Simulation summary

r2SCAN+rVV10 predicts that Ba2HfS4 (No. 11) has a Pugh's ratio B/G of 3.10, a longitudinal wave speed cL of 3.16 km/s, a transverse sound velocity of 1.50 km/s, a Debye velocity of 1.69 km/s, a Debye temperature of 162 K and a κph,min of 0.36 W/mK.
DFT (r2SCAN) predicts that La3Ir3Si7 (No. 38) (remark: metallic, and in good metals electrons carry most of the heat) has a Pugh's ratio B/G of 2.07, a longitudinal wave speed cL of 5.16 km/s, a transverse sound velocity of 2.80 km/s, a Debye velocity of 3.12 km/s, a Debye temperature of 349 K and a κph,min of 0.84 W/mK.
DFT (r2SCAN) predicts that Sr3Pd4In4 (Immm) (remark: metallic, and in good metals electrons carry most of the heat) has a Pugh's ratio B/G of 3.15, a longitudinal wave speed cL of 3.62 km/s, a transverse sound velocity of 1.71 km/s, a Debye velocity of 1.92 km/s, a Debye temperature of 199 K and a κph,min of 0.47 W/mK.
DFT (r2SCAN) predicts that TbAu2Si2 (No. 139) (remark: metallic, and in good metals electrons carry most of the heat) has a Pugh's ratio B/G of 2.55, a longitudinal wave speed cL of 4.21 km/s, a transverse sound velocity of 2.14 km/s, a Debye velocity of 2.40 km/s, a Debye temperature of 271 K and a κph,min of 0.68 W/mK.
DFT (r2SCAN) predicts that Sr2MgRh4Bi3 (P-4m2) (remark: metallic, and in good metals electrons carry most of the heat) has a Pugh's ratio B/G of 3.54, a longitudinal wave speed cL of 3.65 km/s, a transverse sound velocity of 1.66 km/s, a Debye velocity of 1.87 km/s, a Debye temperature of 195 K and a κph,min of 0.48 W/mK.
DFT (r2SCAN) predicts that Dy-123 (No. 47) (remark: metallic, and in good metals electrons carry most of the heat) has a Pugh's ratio B/G of 1.93, a longitudinal wave speed cL of 5.49 km/s, a transverse sound velocity of 3.04 km/s, a Debye velocity of 3.39 km/s, a Debye temperature of 426 K and a κph,min of 1.2 W/mK.
DFT (r2SCAN) gives Pd6Cu5Ge (No. 65) (remark: metallic, and in good metals electrons carry most of the heat) a Pugh's ratio B/G of 4.15, a longitudinal wave speed cL of 4.65 km/s, a transverse sound velocity of 1.99 km/s, a Debye velocity of 2.24 km/s, a Debye temperature of 282 K and a κph,min of 0.85 W/mK.
r2SCAN+rVV10 predicts that Cs2ZnBr4 (Pnma) has a Pugh's ratio B/G of 2.13, a longitudinal wave speed cL of 2.38 km/s, a transverse sound velocity of 1.28 km/s, a Debye velocity of 1.43 km/s, a Debye temperature of 128 K and a κph,min of 0.25 W/mK.